First-principles data

At the DFT (r2SCAN) level, a freestanding 1.09-nm-diameter nanowire oriented along the [0001] direction of trigonal Al₃Cu₂ in P3̄m1 (longitudinal transport at 300 K, one 32-atom Al₁₉Cu₁₃ unit per period) (remark: not checked against measurements) shows a ballistic conductance of 5.24 G₀, a ballistic conductance per cross-sectional area of 0.437 ×10¹⁵ S/m², a ratio to the bulk's ballistic conductance per area of 0.821 and a ratio to the bulk's conductivity (at the same constant relaxation time) of 0.553.